Calculated properties

Task: estimate the ωB97X-D3(BJ) result for the entrance-channel complex of the gas-phase AlH₂(CH₃) + BH₃ → AlH₃ + BH₂CH₃ exchange reaction (multiplicity: singlet).
Answer: separation of the boron and carbon atoms between which the reaction forms a bond 3.50 Å and MBO of the B–C bond that forms in the reaction 0.00

Task: estimate the ωB97X-D3(BJ) result for the transition state of the gas-phase ligand exchange SiH2(CH3)(N(CH3)2) + BH3 → SiH3N(CH3)2 + BH2CH3 (singlet pathway).
Answer: r_B–C (forming bond) 1.91 Å and Mayer bond index for the forming B-C bond 0.48

Q: What does ωB97X-D3(BJ) give for the B(CH₃)₃ + GeH₄ → BH(CH₃)₂ + GeH₃CH₃ ligand-exchange transition state in the gas phase (singlet pathway)?
A: The interatomic distance R(B-C) of the cleaving bond is 1.84 Å, the MBO of the breaking B–C bond is 0.66, the interatomic distance R(Ge-H) of the cleaving bond is 1.89 Å, the MBO of the breaking Ge–H bond is 0.27, the r_B–H (forming bond) is 1.24 Å and the Mayer bond index for the forming B-H bond is 0.65.